tetragonal In2MgGeN4 (I-42m) / r²SCAN / largest longitudinal e 0.71 C/m² / largest longitudinal d 3.5 pC/N / largest shear d 7.4 pC/N / size of hydrostatic d 0.0 pC/N / largest longitudinal g 35.3 mV m/N / largest thickness coupling k2 1.8 %